DFT results

Within SOGGA, a Tl dopant on a Cd site (Tl_Cd) (site 1 of 4) in Cd4Zn3Te7 [R3m] (1/12 substitution) (remark: doubtful) is found to have a total magnetic moment per cell of 0.334 Bohr magnetons and a maximum atom-resolved spin moment of 0.054 Bohr magnetons. Within DFT-r2SCAN, a Ni dopant on a Cr site (Ni_Cr) (site 1 of 2) in ScVCr2O6 [R3] (1/8 substitution) is found to have a total magnetic moment per cell of 16 Bohr magnetons and a maximum atom-resolved spin moment of 2.534 Bohr magnetons. Within optB88-vdW, a W dopant on a Ge site (W_Ge) in thortveitite-type Sc2Ge2O7 (1/6 substitution) is found to have a total magnetic moment per cell of 2 Bohr magnetons and a maximum atom-resolved spin moment of 1.269 Bohr magnetons. A neutral vanadium vacancy (Vac_V) in scheelite-type ScVO4 (24-atom supercell) was studied in TASK, where its total magnetic moment per cell equals 5 Bohr magnetons and its maximum atom-resolved spin moment equals 0.926 Bohr magnetons. A Fe dopant on a W site (Fe_W) in WMoNi2 [P4/mmm] (1/8 substitution) was studied in DFT-r2SCAN (remark: doubtful), where its total magnetic moment per cell equals 5.732 Bohr magnetons. P substituting for O (4-fold site) in SrPuO4 [R-3m] (1 in 16) was studied in DFT-HSE06, where its total magnetic moment per cell equals 7 Bohr magnetons. Within DFT-HSE06, a Si dopant on a P site (Si_P) (site 2 of 2) in Ga4P3Sb [I-42m] (1/12 substitution) (remark: doubtful) is found to have a total magnetic moment per cell of 1 Bohr magnetons. A Co dopant on a Be site (Co_Be) in B3 BeTe (1/16 substitution) was studied in DFT-PBEsol, where its total magnetic moment per cell equals 3 Bohr magnetons and its maximum atom-resolved spin moment equals 2.016 Bohr magnetons. A neutral Bi vacancy (V_Bi) in Sr3Bi2 [R-3c] (30-atom supercell) was studied in r2SCAN+rVV10, where its total magnetic moment per cell equals 1 Bohr magnetons and its maximum atom-resolved spin moment equals 0.050 Bohr magnetons. A neutral Mg vacancy (V_Mg) in KMgBi [P4/nmm] (24-atom supercell) was studied in DFT-r2SCAN (remark: doubtful: the moment doesn't fit the electron count, so bands are partly filled on this k-mesh), where its total magnetic moment per cell equals 0.848 Bohr magnetons and its maximum atom-resolved spin moment equals 0.110 Bohr magnetons. A neutral Li vacancy (V_Li) in Li2RhO2F [P-3m1] (54-atom supercell) was studied in r2SCAN+rVV10, where its total magnetic moment per cell equals 1 Bohr magnetons and its maximum atom-resolved spin moment equals 0.097 Bohr magnetons. Within AM05, a neutral Ge vacancy (V_Ge) in SnGe2SiO8 [Cmmm] (24-atom supercell) is found to have a total magnetic moment per cell of 3.933 Bohr magnetons and a maximum atom-resolved spin moment of 0.473 Bohr magnetons.